formula & symmetry & case & functional & result \\
\hline
Mg$_{15}$Ni$_{16}$CrO$_{32}$ & I4/mmm, tetragonal & - & r²SCAN+U & volume 9.2 Å³ per atom \\
Y6ZnS5 & P4/nmm & no spin & r2SCAN & formation energy -1.96 eV per atom \\